DFT results

According to GGA-PBEsol, Pt substituting for Zn in kesterite Cu2ZnGeS4 (space group I-4) (1 in 5) (remark: doubtful) has a substitution energy of 2.24 eV.

According to GGA-PBEsol, a rhenium-on-lithium substitution (ReLi) in antifluorite Li2O (2.5% Re) has a total magnetic moment per cell of 4 μ_B and a largest local magnetic moment (spin contribution) of 1.723 μ_B.

At the r2SCAN meta-GGA level, the (11-20) surface of RbLi2BiCl6 (space group R-3) (9.9 Å film) shows a surface formation energy of 0.20 J m-2.

At the HSE12s level, cubic Rh2ZnGe (110) (space group Fm-3m) (4.2 Å film) (remark: doubtful: it includes the strain energy of another functional's geometry) shows a surface formation energy of 1.50 J m-2.